Q: What does r2SCAN meta-GGA give for Au$_{2}$TiZn [Fm$\bar{3}$m, no. 225]?
A: The density of states at the Fermi energy is 0.51 per eV per atom.

Q: What does r2SCAN meta-GGA give for La2ScRh3As4 [P-4m2]?
A: The density of states at the Fermi energy is 0.42 per eV per atom.

Q: What does r2SCAN meta-GGA give for AlAu$_{5}$Mg [P4/mmm, no. 123]?
A: The density of states at the Fermi energy is 0.29 per eV per atom.

Task: estimate the r2SCAN meta-GGA result for FeSn$_{4}$Y$_{2}$ [Amm2, no. 38].
Answer: density of states at the Fermi energy 0.43 per eV per atom

Task: estimate the r2SCAN meta-GGA result for Ca3Au [Pnma].
Answer: density of states at the Fermi energy 0.87 per eV per atom

Task: estimate the r2SCAN meta-GGA result for CaRuSi [P4/nmm, no. 129].
Answer: density of states at the Fermi energy 0.32 per eV per atom

Q: What does r2SCAN meta-GGA give for Mo$_{5}$Nb$_{6}$Rh [Immm, no. 71]?
A: The density of states at the Fermi energy is 0.55 per eV per atom.

Task: estimate the r2SCAN meta-GGA result for Pt$_{2}$SnY$_{6}$ [Immm, no. 71].
Answer: density of states at the Fermi energy 0.70 per eV per atom

Q: What does r2SCAN meta-GGA give for Cr$_{4}$V$_{5}$ [I4/mmm, no. 139]?
A: The density of states at the Fermi energy is 0.89 per eV per atom.

Task: estimate the r2SCAN meta-GGA result for IrS$_{6}$Ti$_{3}$ [R$\bar{3}$, no. 148].
Answer: density of states at the Fermi energy 0.48 per eV per atom

Q: What does r2SCAN meta-GGA give for Al$_{3}$Cu$_{2}$Mn [P4/mmm, no. 123]?
A: The density of states at the Fermi energy is 0.25 per eV per atom.

Q: What does r2SCAN meta-GGA give for Ba2MgPd4Sb3 [P-4m2]?
A: The density of states at the Fermi energy is 0.48 per eV per atom.

Task: estimate the r2SCAN meta-GGA result for IrTa$_{14}$W [Cmmm, no. 65].
Answer: density of states at the Fermi energy 0.88 per eV per atom

Q: What does r2SCAN meta-GGA give for Ca2Cu3Zn [Fmmm]?
A: The density of states at the Fermi energy is 0.45 per eV per atom.

Task: estimate the r2SCAN meta-GGA result for Hf3Au4Ge2 [P-62m].
Answer: density of states at the Fermi energy 0.26 per eV per atom

Q: What does r2SCAN meta-GGA give for B$_{2}$Co$_{13}$La$_{3}$ [P6/mmm, no. 191]?
A: The density of states at the Fermi energy is 0.93 per eV per atom.

Q: What does r2SCAN meta-GGA give for PdSc$_{3}$Se [Cmcm, no. 63]?
A: The density of states at the Fermi energy is 0.59 per eV per atom.

Q: What does r2SCAN meta-GGA give for AuPd$_{2}$Sn$_{2}$ [P$\bar{3}$m1, no. 164]?
A: The density of states at the Fermi energy is 0.26 per eV per atom.

Q: What does r²SCAN+rVV10 give for Au$_{2}$CaSb$_{2}$Sr [P$\bar{3}$m1, no. 164]?
A: The density of states at the Fermi energy is 0.038 per eV per atom.

Task: estimate the r2SCAN meta-GGA result for Hf2Pt9Sn [P4/mmm].
Answer: density of states at the Fermi energy 0.19 per eV per atom

Q: What does r2SCAN meta-GGA give for MgRuIn4 [I4/mcm]?
A: The density of states at the Fermi energy is 0.58 per eV per atom.

Q: What does r2SCAN meta-GGA give for Ag$_{2}$Rh$_{3}$Sr$_{8}$ [Cmmm, no. 65]?
A: The density of states at the Fermi energy is 0.41 per eV per atom.

Q: What does r2SCAN meta-GGA give for InIr$_{4}$Y [F$\bar{4}$3m, no. 216]?
A: The density of states at the Fermi energy is 0.96 per eV per atom.

Task: estimate the r2SCAN meta-GGA result for Ga$_{5}$Mg$_{5}$Sn [P$\bar{6}$m2, no. 187].
Answer: density of states at the Fermi energy 0.29 per eV per atom

Task: estimate the r²SCAN+U result for CuO$_{12}$Ru$_{3}$Sr$_{4}$ [I4/mmm, no. 139].
Answer: density of states at the Fermi energy 0.059 per eV per atom

Q: What does r2SCAN meta-GGA give for B$_{2}$Co$_{5}$InMg$_{2}$ [P4/mbm, no. 127]?
A: The density of states at the Fermi energy is 0.46 per eV per atom.

Task: estimate the r2SCAN meta-GGA result for Ca5GaAl2 [I4/mcm].
Answer: density of states at the Fermi energy 0.63 per eV per atom

Task: estimate the r2SCAN meta-GGA result for Ag$_{4}$Pt$_{7}$ [Cm, no. 8].
Answer: density of states at the Fermi energy 0.86 per eV per atom

Task: estimate the r2SCAN meta-GGA result for FeMgSc$_{4}$ [F$\bar{4}$3m, no. 216].
Answer: density of states at the Fermi energy 0.96 per eV per atom

Q: What does r²SCAN+U give for Ba4YMn3O12 [R-3m]?
A: The density of states at the Fermi energy is 0.55 per eV per atom.

Q: What does r2SCAN meta-GGA give for Pt$_{6}$RhW$_{2}$ [C2/m, no. 12]?
A: The density of states at the Fermi energy is 0.77 per eV per atom.

Q: What does r2SCAN meta-GGA give for Ag$_{7}$Al$_{3}$ [C2/m, no. 12]?
A: The density of states at the Fermi energy is 0.26 per eV per atom.